First-principles data

crystal	space group	case	theory	remark	result	expt.
In2O3	Pbcn	(001) surface, ending in half a plane of O over O and In, from the bulk band edges	HSE06 hybrid DFT	-	EA 5.3 eV	In2O3 (Ia-3): electron affinity 4.5 eV
CdAl4Sb4S	R3m	erbium on the cadmium site	r²SCAN+rVV10 with HSE06 band edges	further charges may be stable; 4f levels left out	trap level Et − Ev (+1/-1) 1.30 eV; trap depth Ec − Et (+1/-1) 0.04 eV	-